[DFT-PBEsol] HgSiSe (space group Pmn21) (remark: without LO-TO splitting): highest phonon wavenumber at q = 0 (without LO–TO splitting) = 275 cm^-1